crystal & space group & method & result \\
\hline
AgPt4Mg5 & P4/mmm & DFT-r2SCAN & maximum ρλ over the transport axes 15.3 ×10⁻¹⁶ Ω m² \\
ZrBaLi2F8 & I-4 & DFT-r2SCAN & m_h* (ab plane) 9.4 m_e; effective hole mass along the crystallographic c axis 6.1 m_e \\